Calculated properties

| Formula | Space group | Method | ΔE$_{f}$ [eV/atom] |
|---|---|---|---|
| HfPbS$_{3}$ | Pm-3m | r²SCAN | -1.14 |